First-principles data

Q: What does HISS+SOC give for a (010) film of CsRbTlBi (about 9 Å thick (on the ordered crystal's own axes))?
A: The work function is 2.2 eV.

Q: What does HISS give for the (100) surface of Sr2Cu2Zn (Immm) (8.5 Å film)?
A: The computed band gap is 0.0 eV.